First-principles data

[r²SCAN+rVV10] melt-quenched amorphous Se72Ge15In13 (remark: a learned potential made the glass): ρ = 4.608 g/cm3, Young's modulus (Y) = 18.106 GPa, average coordination number = 2.763, mean bond length = 2.491 Å, formation energy per atom (E_form) = -0.247 eV/atom
[a learned potential] amorphous La49Si45Ti6 oxide: ρ = 4.567 g/cm3, atomic number density = 67.855 atoms/nm³, average cation coordination number = 5.720
[a learned potential] melt-quenched amorphous SiO2-Ta2O5-Al2O3-TiO2 (molar ratio 73.5:10.8:9.6:6): ρ = 3.136 g/cm3, atomic number density = 64.196 atoms/nm³, average cation coordination number = 4.213
[r²SCAN+rVV10] melt-quenched amorphous Si0.56Mg0.44O0.65N0.6 (remark: a learned potential made the glass): ρ = 2.89 g/cm3
[r²SCAN+rVV10] melt-quenched amorphous Te87Se7Ag6 (remark: a learned potential made the glass): ρ = 5.95 g/cm3
[r²SCAN+rVV10] melt-quenched amorphous HfO2-Al2O3-ZrO2 (molar ratio 69.5:22:8.5) (remark: a learned potential made the glass): ρ = 7.28 g/cm3
[r²SCAN] melt-quenched amorphous N50W36Si14 (remark: a learned potential made the glass): ρ = 10.2 g/cm3
[r²SCAN+rVV10] amorphous Ge40In17Te43 (remark: a learned potential made the glass): ρ = 5.750 g/cm3, Young's modulus (Y) = 36.696 GPa, average coordination number = 3.380, mean bond length = 2.752 Å, formation energy per atom (E_form) = -0.035 eV/atom
[r²SCAN+rVV10] melt-quenched amorphous Ta2O5-HfO2 (molar ratio 90.5:9.5) (remark: a learned potential made the glass): ρ = 7.657 g/cm3, Young's modulus (Y) = 107.378 GPa, average cation coordination number = 5.785, mean bond length = 1.973 Å, formation energy per atom (E_form) = -3.056 eV/atom
[r²SCAN+rVV10] melt-quenched amorphous Hf0.66Sc0.22Si0.12O1.33N0.37 (remark: a learned potential made the glass): ρ = 7.758 g/cm3, Young's modulus (Y) = 149.119 GPa, average cation coordination number = 5.748, mean bond length = 2.078 Å, formation energy per atom (E_form) = -3.181 eV/atom
[r²SCAN+rVV10] melt-quenched amorphous Al2O3-P2O5 (molar ratio 80:20) (remark: a learned potential made the glass): ρ = 2.85 g/cm3
[r²SCAN+rVV10] melt-quenched amorphous Te66As34 (remark: a learned potential made the glass): ρ = 5.462 g/cm3, Young's modulus (Y) = 19.683 GPa, average coordination number = 2.440, mean bond length = 2.688 Å, formation energy per atom (E_form) = 0.120 eV/atom
[r²SCAN+rVV10] amorphous Al76Si24 oxynitride with 23% N (remark: a learned potential made the glass): ρ = 3.003 g/cm3, Young's modulus (Y) = 156.653 GPa, average cation coordination number = 4.317, mean bond length = 1.797 Å, formation energy per atom (E_form) = -2.655 eV/atom
[r²SCAN] a-Fe72B20W8 (remark: a learned potential made the glass): ρ = 8.68 g/cm3
[a learned potential] melt-quenched amorphous S52As48: ρ = 3.181 g/cm3, atomic number density = 36.401 atoms/nm³, average coordination number = 2.481
[r²SCAN] a-Co68Ta20W12 (remark: a learned potential made the glass; some cells are partly ordered): ρ = 12.8 g/cm3
[r²SCAN+rVV10] melt-quenched amorphous Se54Ge39Te7 (remark: a learned potential made the glass): ρ = 4.487 g/cm3, Young's modulus (Y) = 21.141 GPa, average coordination number = 2.770, mean bond length = 2.431 Å, formation energy per atom (E_form) = -0.155 eV/atom
[r²SCAN] a-Co78B22 (remark: a learned potential made the glass): ρ = 8.32 g/cm3
[r²SCAN+rVV10] melt-quenched amorphous Si0.52B0.48O0.94N0.55 (remark: a learned potential made the glass): ρ = 2.161 g/cm3, Young's modulus (Y) = 76.760 GPa, average cation coordination number = 3.456, mean bond length = 1.564 Å, formation energy per atom (E_form) = -2.001 eV/atom
[a learned potential] melt-quenched amorphous As51Se44Ge5: ρ = 4.264 g/cm3, atomic number density = 33.528 atoms/nm³, average coordination number = 2.624
[r²SCAN+rVV10] melt-quenched amorphous Si0.6Ca0.4O0.78N0.54 (remark: a learned potential made the glass): ρ = 2.892 g/cm3, Young's modulus (Y) = 110.315 GPa, average cation coordination number = 4.837, mean bond length = 2.062 Å, formation energy per atom (E_form) = -2.368 eV/atom
[r²SCAN+rVV10] amorphous In49Sn39Si12 oxide (remark: a learned potential made the glass): ρ = 6.240 g/cm3, Young's modulus (Y) = 112.236 GPa, average cation coordination number = 5.527, mean bond length = 2.071 Å, formation energy per atom (E_form) = -1.919 eV/atom
[r²SCAN+rVV10] amorphous B65Al19Si10Mg6 oxide (remark: a learned potential made the glass): ρ = 2.098 g/cm3, Young's modulus (Y) = 42.890 GPa, average cation coordination number = 3.449, mean bond length = 1.545 Å, formation energy per atom (E_form) = -2.713 eV/atom
[r²SCAN+rVV10] melt-quenched amorphous HfO2-La2O3-Al2O3 (molar ratio 64.9:25:10.1) (remark: a learned potential made the glass): ρ = 7.332 g/cm3, Young's modulus (Y) = 105.653 GPa, average cation coordination number = 6.205, mean bond length = 2.231 Å, formation energy per atom (E_form) = -3.685 eV/atom
[r²SCAN] a-Fe71Ni16B13 (remark: a learned potential made the glass): ρ = 7.650 g/cm3, average coordination number = 12.23, mean bond length = 2.495 Å, formation energy per atom (E_form) = 0.045 eV/atom
[r²SCAN+rVV10] amorphous Ta95Al5 oxide (remark: a learned potential made the glass): ρ = 7.29 g/cm3
[r²SCAN+rVV10] melt-quenched amorphous Te50S33Ga17 (remark: a learned potential made the glass): ρ = 4.757 g/cm3, Young's modulus (Y) = 24.493 GPa, average coordination number = 2.577, mean bond length = 2.515 Å, formation energy per atom (E_form) = -0.224 eV/atom
[r²SCAN+rVV10] melt-quenched amorphous La2O3-TiO2-ZrO2-SiO2 (molar ratio 42.9:35.7:14.3:7.1) (remark: a learned potential made the glass): ρ = 5.59 g/cm3
[r²SCAN+rVV10] melt-quenched amorphous Al2O3-ZrO2 (molar ratio 69.5:30.5) (remark: a learned potential made the glass): ρ = 3.770 g/cm3, Young's modulus (Y) = 166.365 GPa, average cation coordination number = 5.000, mean bond length = 1.892 Å, formation energy per atom (E_form) = -3.310 eV/atom
[r²SCAN+rVV10] melt-quenched amorphous In0.95Zn0.05O1.475 (remark: a learned potential made the glass): ρ = 6.803 g/cm3, Young's modulus (Y) = 104.079 GPa, average cation coordination number = 5.496, mean bond length = 2.153 Å, formation energy per atom (E_form) = -1.755 eV/atom
[r²SCAN+rVV10] amorphous Al50Y50 oxynitride with 29% N (remark: a learned potential made the glass): ρ = 4.19 g/cm3
[r²SCAN+rVV10] melt-quenched amorphous Se41Te28Sb19Ge12 (remark: a learned potential made the glass): ρ = 5.10 g/cm3